{"formula": "CoTl2GeO6", "sg": "R3", "xc": "vdW-DF-C09", "average DOS within approximately ±0.4 eV of the Fermi level [states/eV per atom]": 0.385, "spin polarization near the Fermi level [%]": -89.38, "largest local magnetic moment (spin contribution) [μB]": 2.561}
{"formula": "Ca4Zr3TaN8", "sg": "R-3m", "xc": "r2SCAN", "average DOS within approximately ±0.4 eV of the Fermi level [states/eV per atom]": 0.130}
{"formula": "Ag4Zn8Ga", "sg": "Pmm2", "xc": "r2SCAN+SOC", "average DOS within approximately ±0.4 eV of the Fermi level [states/eV per atom]": 0.259}
{"formula": "ordered Hf₀.₅Zr₀.₅NbS₄", "sg": "C2/m", "case": "P_S center (site 1 of 4), 1 in 16", "xc": "HSE06+D3(BJ)", "average DOS within approximately ±0.4 eV of the Fermi level [states/eV per atom]": 0.281}
{"formula": "NiCu₃Al₂", "sg": "P3m1", "case": "Zn_Al center (site 1 of 4), 25% Zn", "xc": "vdW-DF", "remark": "doubtful: the cells may be in different spin or electronic states, so their differences needn't come from the stated change", "average DOS within approximately ±0.4 eV of the Fermi level [states/eV per atom]": 0.491, "total spin magnetic moment of the cell [μB]": 0.149}
{"formula": "Ta3W2", "sg": "I4/mmm", "xc": "HISS", "average DOS within approximately ±0.4 eV of the Fermi level [states/eV per atom]": 0.742}
{"formula": "Ru₄Cu₃O₁₂", "sg": "Im-3", "case": "Sn_Ru center, 12.5% Sn", "xc": "HISS", "average DOS within approximately ±0.4 eV of the Fermi level [states/eV per atom]": 0.020}
{"formula": "ordered Mo₀.₅W₁.₅Ru₅Cu", "sg": "Imm2", "xc": "r2SCAN", "average DOS within approximately ±0.4 eV of the Fermi level [states/eV per atom]": 0.732, "ΔH_mix relative to W₂Ru₅Cu (Amm2) and Mo₂Ru₅Cu (Amm2) [meV per atom]": -0.053}
{"formula": "Sr2CuO3", "sg": "Immm", "case": "V substituting for Sr, 1 in 10", "xc": "vdW-DF-C09", "remark": "doubtful: the cells may be in different spin or electronic states, so their differences needn't come from the stated change", "average DOS within approximately ±0.4 eV of the Fermi level [states/eV per atom]": 0.216}
{"formula": "Li₃SrNb₄O₁₂", "sg": "Im-3", "case": "P_O center, 1 in 24", "xc": "r2SCAN-L", "average DOS within approximately ±0.4 eV of the Fermi level [states/eV per atom]": 0.108}
{"formula": "MnFe₂MgN", "sg": "P4/mmm", "xc": "r2SCAN", "average DOS within approximately ±0.4 eV of the Fermi level [states/eV per atom]": 0.492, "spin polarization near the Fermi level [%]": -71.66, "G_Hill [GPa]": 61.61, "polycrystalline Young's modulus (Hill) [GPa]": 162.8, "c11 [GPa]": 285.6, "c12 [GPa]": 128.9}
{"formula": "CoNiMn2", "sg": "P4/mmm", "xc": "LDA", "average DOS within approximately ±0.4 eV of the Fermi level [states/eV per atom]": 1.013, "spin polarization near the Fermi level [%]": 23.66, "largest local magnetic moment (spin contribution) [μB]": 3.066}